DFT results

We ran transition-state theory on r2SCAN+rVV10 on the reaction SiH2Cl2(g) → SiHCl2* + H* (dissociative adsorption) at the two atoms of one dimer (bare Si and bare Si) on clean Si(001)-2×1, strained by +1.5% in its plane (2.44 nm² cell) (remark: this method missed its lab check on barriers) and found that its log10 of the rate constant of crossing the barrier in s⁻¹ (from the adsorbed state, 800 °C) is 10.7 and its log10 of the rate constant of crossing the barrier in s⁻¹ (from the adsorbed state, 1000 °C) is 10.9.
When the band of the bend of OH bonded to two Hf (mixed with the symmetric Hf-O stretch of OH bonded to two Hf; the 5th highest in wavenumber of 5 such; 2 modes per cell) at the reacting site before the step O-H* + MoO2Cl2 → O-MoO2Cl* + HCl on amorphous HfO2 slab bearing 6.7 OH per square nanometer of surface (A_cell = 1.2 nm²) is calculated with rev-vdW-DF2 (remark: such values missed their lab check in r2SCAN+rVV10; one small patch, and a learned potential made the glass; less sure, as it couples to atoms that were held), the harmonic wavenumber (intensity-weighted mean) is 445 cm-1.
We ran DFT (PBEsol) on the band of the symmetric C-H stretch of CH3 bonded to Si (2 modes per cell) at the reacting site after the step O-H* + SiMe3(OMe) → O-SiMe2(OMe)* + CH4 on amorphous SiO2 slab bearing 4.1 OH per square nanometer of surface (A_cell = 1.5 nm²) (remark: not checked against measurements; one small patch, and a learned potential made the glass; the product may have lower forms) and found that its infrared intensity (per cell, field normal to the surface) is 4.3 km/mol.
We ran r2SCAN+rVV10 on the etch step (*Ge)2(*GeH)GeH + F2(g) → (*Ge)2(*GeH)GeF + HF(g) (F2 replacing H) on Ge(100)-(2×1), with one H on each dimer atom (1.28 nm² cell) (remark: its k-points omit Γ, so the gap may be too wide) and found that its highest occupied level of the slab (before the step, relative to vacuum) is -4.92 eV, its lowest unoccupied level of the slab (before the step, relative to vacuum) is -3.54 eV, its highest occupied level of the slab (after the step, with any gaseous product gone, relative to vacuum) is -5.22 eV and its lowest unoccupied level of the slab (after the step, with any gaseous product gone, relative to vacuum) is -3.83 eV.